Crystal & Space group & Method & Remark & Energy of mixing from In2Te3 and In2S3 in the Imm2 structure [meV/atom] \\
\hline
In2Te2S & Cm & r²SCAN+SOC & doubtful: it includes the strain energy of another functional's geometry & 30.22 \\